Hf4Nb2C3N3 (Pm) / DFT-PBEsol / average volume per atom: 11.4 Å³ per atom
IrCoNiSi6 (Imm2) / DFT (r2SCAN) / density of electronic states g(E) within roughly 0.4 eV on either side of the Fermi level: 0.234 states/eV per atom
CuAg4Al (Pm) / DFT-PBE / formation enthalpy: 0.00 eV atom⁻¹
La2GeBr2 (R-3m), free-standing 2D crystal, 2 layers / r2SCAN+D3(BJ) / electron affinity: 4.23 eV
GeSi2N4 (P21/m) / hybrid DFT (HSE06) / calculated bandgap: 5.28 eV
alpha-cristobalite-like CO2 (P41212) / DFT-PBEsol / a: 4.029 angstrom / lattice parameter c: 5.582 angstrom / mass density: 3.226 g/cm³ / average nearest-neighbor distance: 1.372 angstrom / smallest interatomic separation: 1.372 angstrom [expt.: CO2 (solid, Pa-3): density = 1.594 g/cm³ (173 K)]
CrVO4-III, (110) surface plane, 9.2 Å film / DFT-PBEsol / average nearest-neighbor distance: 1.728 angstrom / slab thickness between the outermost nuclei: 7.500 angstrom / smallest interatomic separation: 1.669 angstrom
LiCu2P2 (I4/mmm) / DFT-PBE / calculated bandgap: 0.00 eV
W2Ta3 (Fmmm), neutral antisite Ta on the W sublattice (Ta(W)), 35-atom cell, Ta-rich / DFT-PBEsol / formation energy E_f: -0.09 eV
ZrSnSSe3 (Cm) / SevenNet-0+D3(BJ) (machine-learned potential) / average volume per atom: 24.1 Å³ per atom
AuCuAl4 (I422) / PET-OMat-S (machine-learned potential) / formation enthalpy: -0.17 eV atom⁻¹
SnGeBi4Te8 (C2/m), free-standing 2D crystal, 1 layer / GLLB-SC / calculated minimum direct energy gap: 1.568 eV
Si9C (R3m), neutral Si vacancy (V(Si)) (site 8 of 9), 40-atom cell, C-rich / DFT (LDA) (remark: doubtful: it includes the strain energy of another functional's geometry) / formation energy E_f: 3.08 eV
HfZrO4 (P21/m), F on the O site (F(O)) (site 3 of 4), 12.5% F / DFT (r2SCAN) / net spin magnetic moment per cell: 1 μ_B / largest local magnetic moment (spin contribution): 0.352 μ_B
TiIrSi2, (100) slab, about 8 Å thick (on the ordered crystal's own axes), with Pt for the outermost Ir / DFT-PBE / work function φ: 4.41 eV
Ta2Ga3 (P4/m), (100) surface plane, 9.6 Å film / DFT-PBE / calculated bandgap: 0.00 eV
ZnCdTe2 (I-42d), neutral Cd vacancy (V(Cd)), 32-atom cell, from the pure elements / optB88-vdW (remark: doubtful: it includes the strain energy of another functional's geometry) / formation energy E_f: 1.89 eV
TiGeO4 (Cmmm), (010) surface, 16.1 Å film / DFT-PBEsol / electron affinity: 6.55 eV
Ti2TaPd3Ge3 (Amm2) / DFT-PBEsol / a: 3.736 angstrom / cell parameter along the b axis: 11.27 angstrom / lattice parameter c: 6.552 angstrom / mass density: 9.794 g/cm³ / average nearest-neighbor distance: 2.539 angstrom / average bond length from Pd to its 4 closest atoms: 2.488 angstrom
ZrOSe (P4/nmm) / DFT-PBE / calculated minimum direct energy gap: 0.625 eV
NbMo3S7Se (P3m1) / PBE+D3(BJ) / a: 3.201 angstrom / lattice parameter c: 24.15 angstrom
CsCl-type NiAl, (110) surface plane, 6.1 Å film / DFT-PBE / surface energy σ: 1.58 J/m^2
PbS, neutral Pb vacancy (V(Pb)) in a sheet, 36-atom cell / WC / work function φ: 4.64 eV
SnSSe (P3m1), N on the S site (N(S)) (site 2 of 3), 1 in 12 / PBE+D3(BJ) / substitution energy: 3.14 eV
Ba2SrHf3O9 (Cmmm) / LAK / calculated bandgap: 4.35 eV
hexagonal GeO2, (0001) surface plane, 11.3 Å film / DFT-PBE (remark: doubtful: it includes the strain energy of another functional's geometry) / surface energy σ: 1.10 J/m^2
orthorhombic PtSi (Pnma), (001) surface plane, 11.8 Å film / PET-MAD-S 1.6 (machine-learned potential) / surface energy σ: 1.59 J/m^2
fluorite-type PtSn2, Ga on the Sn site (Ga(Sn)), 1 in 16 / DFT-PBEsol / density of electronic states g(E) within roughly 0.4 eV on either side of the Fermi level: 0.317 states/eV per atom
Ag2BiO3 (Pc), neutral Bi vacancy (V(Bi)) (site 2 of 2), 24-atom cell / DFT-PBE / net spin magnetic moment per cell: 0.971 μ_B / largest local magnetic moment (spin contribution): 0.180 μ_B
In3GaN4 (P-43m) / DFT-PBE / average volume per atom: 14.9 Å³ per atom
FeNiB2 (Pmc21), (010) surface plane, 3.9 Å film / DFT-PBEsol / surface energy σ: 2.93 J/m^2
CdZn4Se5 (I-4m2) / DFT-PBEsol / a: 4.040 angstrom / lattice parameter c: 28.78 angstrom / mass density: 5.435 g/cm³ / average nearest-neighbor distance: 2.464 angstrom / smallest interatomic separation: 2.444 angstrom